Simulation summary

formula; case; theory; remark; transition-state energy relative to that on the clean surface, both referenced to the gas phase [eV]
the reaction Rh(CH2CHCHCH2)(Cp)* → Rh(cyclo[CCHCHCHCH])(CH2CHCHCH2)* + H* on Rh(211) precovered with 7.3 CO per nm²; 1.78 nm² cell; rev-vdW-DF2; "this method missed its lab check on clean surfaces' barriers; it binds differently on the clean surface"; 1.50
dissociation of adsorbed HCOOH into adsorbed CHOH and O on Ru(101̄5) with 1.8 preadsorbed Cp ligands per nm²; in-plane cell area 1.69 nm²; optB88-vdW//rev-vdW-DF2; "the same calculation in rev-vdW-DF2 missed its lab check on clean surfaces' barriers; the clean surface was searched harder than the layer; the clean surface's cell may differ in width"; 0.11
the reaction Ru(acac)2(CO)2* → Ru(acac)2(CO)* + CO* on Al-terminated RuAl(100) precovered with 14.9 Al per nm²; 1.61 nm² cell, acac: acetylacetonate; rev-vdW-DF2; "this method missed its lab check on clean surfaces' barriers; the layer is metastable; the clean surface was searched harder than the layer; it binds differently on the clean surface"; 1.64
reaction Ir(CH2CHCHCH2)(Cp)* → Ir(CH2CHCHCH2)* + (Cp)* on Ir(211) precovered with 7.7 O per nm²; in-plane cell area 1.82 nm²; r2SCAN+rVV10//rev-vdW-DF2; "the same calculation in rev-vdW-DF2 missed its lab check on clean surfaces' barriers; the barrier may be too high, as the path starts above the reactants' lowest state; the clean surface was searched harder than the layer; DFT didn't follow the whole path; the clean surface's value is doubtful"; 3.70
elementary step Ni(CH₂CHCH₂)₂(ads) → Ni(CH₂CHCH₂)(CH₂CCH₂)(ads) + H(ads) on Ni-terminated δ-Ni₂Si(100) (cell axes b < a < c) at Ni precoverage of 22.9 nm⁻²; in-plane cell area 1.05 nm²; rev-vdW-DF2; "this method missed its lab check on clean surfaces' barriers; the program warned about an electronic state; the clean surface was searched harder than the layer; only an estimate, as no saddle converged; it binds differently on the clean surface"; -0.63
step Mo(CH₂CHCH₂)₄* + O* → Mo(CH₂CHCH₂)₃* + CH₂CH(CH₂)O* on Mo(110) with a preadsorbed O coverage of 9.1 nm⁻²; in-plane cell area 1.75 nm²; r2SCAN+rVV10//rev-vdW-DF2; "the same calculation in rev-vdW-DF2 missed its lab check on clean surfaces' barriers; the barrier may be far too high, as the path may not begin at the reactant's lowest pose; the path's real top is probably higher; only an estimate, as no saddle converged; it binds differently on the clean surface; the clean surface's cell may differ in width; the clean surface's value is doubtful"; 2.21
hydrogen transfer to the surface (SiHCl₃* → SiCl₃* + H*) on Si-terminated C54-TiSi₂(111) with an initial Cl adatom density of 10.3 nm⁻²; in-plane cell area 1.36 nm²; RPBE//rev-vdW-DF2; "the layer has a lower arrangement that the search missed; the barrier may be too high, as the path starts above the reactants' lowest state; the surface itself rearranges; counts from the reactant's rearranged layer; the top may be too high, as its layer is in a higher form than the reactant's; may include a further rebuilding of the surface; a lower path, on which other bonds change too, may exist; the clean surface's value is doubtful"; 1.58
AlH(CH₃)₂* → AlH(CH₃)* + CH₃* on the Al/Ni-terminated NiAl(110) surface with 1.2 iPr-dad nm⁻² preadsorbed; 1.64 nm² cell, iPr-dad: 1,4-diisopropyl-1,4-diazabutadiene; rev-vdW-DF2; "this method missed its lab check on clean surfaces' barriers; the clean surface's cell may differ in width"; 0.11